crystal & symmetry & functional & volume [Å³ per atom] \\
\hline
VWTa2P4 & P-6m2, #187 & r²SCAN & 14.8 \\